Computed values

PdCo2Ta (space group P4/mmm) / r²SCAN / orbital-resolved DOS at E_F for Ta 5d (eV⁻¹ per Ta atom) 0.10 / orbital-resolved DOS at E_F for Co 3d (eV⁻¹ per Co atom) 0.35 / orbital-resolved DOS at E_F for Pd 4d (eV⁻¹ per Pd atom) 0.087